Calculations on ScRhO3 (P21/c) with r²SCAN yield a formation energy of -2.37 eV per atom.